## Ru [P63/mmc], Al-P pair (Al on Ru's site and P on Ru's site), 96-site supercell, 2.95 Å apart, on lattice sites 2.71 Å apart, sharing 3 host neighbours
PBEsol on rescaled r2SCAN geometries results
remark: the same calculation in r2SCAN missed its lab check on indium's pairs in Cu and Ag; the interaction reaches far, so further shells and periodic images may matter; may not be converged with the k-mesh
E$_{b}$ (positive if bound): 0.009 eV

## Mo [Im-3m], Mg-C pair (Mg on Mo's site and interstitial C), 108-site supercell, 1.97 Å apart, sharing 4 host neighbours, C beside 5 Mo
r2SCAN results
remark: not checked against measurements; the interaction reaches far, so further shells and periodic images may matter
E$_{b}$ (positive if bound): 0.277 eV